DFT (r2SCAN) gives H at the Rh/α-Al₂O₃ coincidence phase boundary, (111) plane of Rh against the Al-terminated (0001) plane of α-Al₂O₃ (most stable site, solute coverage 1 atom per 0.75 nm², 3:1 coincidence cell, 30° rotation, Al₂O₃ strained -2.2% and -2.2%) (remark: an idealized interface, with no sites tried inside the Al2O3; the host has moments that may be an artifact) a shortest H-Rh distance from the solute of 1.85 Å and a hydrogen solute atomic volume from Voronoi analysis of 7.4 Å³.